crystal  space group  system  method  birefringence Δn at 532 nm  min. phase-matched λ2ω [nm]
tetragonal Li2MgZrF8  No. 82  wavelength: 532  crystal optics for second-harmonic generation (r2SCAN's bands, shifted to HSE06's gap)  0.012  431
rhombohedral phosphorus nitride imide  No. 146  wavelength: 532  crystal optics for second-harmonic generation (r2SCAN+rVV10's bands, shifted to HSE06's gap)  0.035  435
trigonal phosphoryl nitride  No. 145  wavelength: 532  crystal optics for second-harmonic generation (r2SCAN's bands, shifted to HSE06's gap)  0.029  452